NbVN2 (Ama2); MACE-MPA-0 (machine-learned potential); formation energy -0.98 eV per atom